DFT results

[HSE06 on r2SCAN geometries] amorphous In-Zn oxide (In:Zn = 2:1), In atom (bonded to 6 O; 2.88 Å from the defect) at interstitial H (charge -1; as a hydroxyl; nearest metals Zn at 2.5 Å, Zn at 2.6 Å, In at 2.7 Å, In at 2.8 Å and In at 2.9 Å) (remark: such values missed their lab check, which had only other elements; a learned potential made the glass; metals trap two of the electrons, and in HSE06 such forms are almost never as stable as charge +1; includes a lasting rearrangement of the glass): quadrupole coupling C_Q of ¹¹⁵In = -197 MHz
[rev-vdW-DF2//r2SCAN+rVV10] Ag(100) slab, initially bare, with O surface coverage of 24.1 atoms per square nanometre, removal of one surface atom as Ag(g), 1.33 nm² supercell (remark: not checked against measurements; a rebuilt layer, which a real surface needn't reach; an upper bound; the slab may be too thin): removal energy (at the easiest site found, with any ligands taken from the surface) = 2.79 eV